DFT results

Compound, Space group, Theory, Remark, Lowest zone-centre optic mode frequency (negative when imaginary) [cm-1]
Co-Cu-Al compound Co2Cu2Al, R-3m, EAM (force field), -, 55.76
La-Pd-Ag compound LaPd5Ag2, I4/mmm, MACE-MPA-0 (machine-learned potential), -, 66.64
Ti2Cu3Al, P63/mmc, PBEsol, -, 100.7
MoZr3C2N2, Cm, SevenNet-l3i5 (machine-learned potential), -, 109.0
RuTlF6, R-3m, PBEsol, doubtful, -28.25
RuRhNi2, I-4m2, PET-OMat-S (machine-learned potential), -, 179.1
B4PAs2Sb, R3m, PBEsol, -, 89.72
barium calcium antimonide (BaCaSb), P4/nmm, PBEsol, -, 44.59
Sr-Ca-Zn-Sn compound SrCaZn2Sn2, P3m1, PBEsol, -, 68.65
zirconium titanium niobium nitride (Zr2TiNbN4), P4mm, PBEsol, -, 132.0
Ag2TlAsS4, I222, PET-MAD-S 1.6 (machine-learned potential), -, 29.23
Pt5Al, Cmmm, MEAM (force field), -, 105.8
Ge2Si2C, Imm2, PBEsol, -, 70.90
K-Pb-Bi compound KPbBi, P6_3mc, PET-OMAD-S (machine-learned potential), -, 24.05
zirconium cobalt phosphide (ZrCo4P2), P4_2/mnm, PET-OMat-S (machine-learned potential), -, 121.4
iron titanium silicide (FeTi2Si2), C2/m, PBEsol, -, 146.1
Sr-Ir-Zn compound SrIrZn2, P6_3/mmc, SevenNet-l3i5 (machine-learned potential), -, 27.18
scandium indium nitride (ScIn2N3), Immm, PBEsol, -, 130.1
Pd-Ni compound Pd5Ni, P4/mmm, PET-OMat-S (machine-learned potential), -, 72.05
Mg4Pt2InAl, P-6m2, PBEsol, -, 55.27
copper arsenide (Cu4As), I4/m, PBEsol, -, 117.8
Sc-Ru-Au compound Sc3Ru2Au, P4/mmm, PBEsol, -, 80.57
Mg-Ti-Zn compound MgTiZn, P4/nmm, PBEsol, -, 104.1
titanium vanadium carbide (TiV2C2), R-3m, MACE-MPA-0 (machine-learned potential), -, 172.1
SrCoRuGe2, I-4m2, PET-OMat-S (machine-learned potential), -, 121.5
strontium nickel germanide (SrNi2Ge), R-3m, PBEsol, -, 73.10
Nb3MoRu, Cmcm, PBEsol, -, 119.4
La-V-Sn compound LaV6Sn6, P6/mmm, r2SCAN, -, 71.26
Ir-Pd-Zn compound IrPd2Zn5, I4/mmm, PBEsol, -, 88.81
Fe-Co-Ni compound FeCo6Ni2, Immm, EAM (force field), -, 106.1
titanium tin sulfide (TiSnS4), Imma, PET-MAD-S 1.6 (machine-learned potential), -, 58.65
CrFe2Rh, I4/mmm, PBEsol, doubtful, 176.3